DFT results

Within r2SCAN with HSE06 band edges, W(N) in ScWN3 (P2_1/m) (defect on 2e at 0.78, 0.25, 0.76, at the chemical potentials of the phases the host would decompose to) (remark: further charges may be stable) is found to have a formation energy with Fermi level at valence band top (charge +1) of 4.89 eV.